Calculated properties

* hydroxylated α-cristobalite SiO2(101) with 4.9 single silanols per nm², reaction O-Mn(C5H5)* + N2H4 → O-Mn(NHNH2)* + CpH (co-reactant's ligand exchange; following O-H* + MnCp2 → O-Mn(C5H5)* + CpH; the grafted Mn is bonded to one O and one OH of the surface), cell cross-section 1.63 nm² parallel to the surface: r2SCAN+rVV10 (remark: the reference surface isn't in its lowest form) Bader charge of the reacting Mn atom at the transition state 1.45 e, Bader charge of the reacting N atom at the transition state -0.84 e, Bader charge of the reacting H atom at the transition state 0.30 e